First-principles data

clean Ru(0001), band of the antisymmetric deformation of CH3 bonded to Si (mixed with the antisymmetric deformation of CH3 bonded to Ru and Si; 2 modes per cell) at the reacting site before the step SiMe3* → SiMe2* + Me* (earlier: SiMe3(NMe2) dissociates at its bond to NMe2), 1.0 nm² surface cell | r2SCAN+rVV10 (remark: such values missed their lab check in r2SCAN+rVV10) | harmonic freq. (intensity-weighted avg.) 1439 1/cm | harmonic frequency of the deuterated isotopologue (D replacing H) 1041 1/cm
polar orthorhombic (Pca21) Hf0.5Zr0.5O2 with Zn on 3.12% of the cation sites and compensating vacancies on 1.56% of the O sites, clamped to the polar phase's (111) plane at -2% biaxial strain, in its own lowest orientation, one quasi-random Zr16Hf15ZnO63 cell | HSE06 on r2SCAN+rVV10 geometries (remark: not checked against measurements) | computed energy band gap (counting any defect levels) 5.2 eV
Ga-vacancy defect near the interface of a pseudomorphically strained Al0.5Ga0.5N epilayer on GaN(0001), 6.2 Å into the GaN from interface 1 (Ga-face (0001) GaN against Al0.5Ga0.5N), site bonded to 4 N | DFT-HSE06 (remark: one site in one model; a broken-symmetry spin state) | total spin magnetic moment (q = +1) 0.00 Bohr magnetons | closest N–N distance across the vacancy at charge +1 3.59 Å | maximum Hirshfeld spin moment on a single atom (N), charge state +1 0.76 Bohr magnetons
interfacial diffusion of Zr at the Cu(111)/Ru(0001) coincidence interface, near-coincidence match 13:12, rotated through 16.1°, Ru layer strained in plane by -2.7% and -2.7% | RPBE (remark: the same calculation in r2SCAN missed its lab check; an idealized interface) | Zr_Cu–V_Cu pair migration barrier along [-101] 0.86 eV | Zr_Cu–V_Cu pair migration barrier along [1-21] 0.86 eV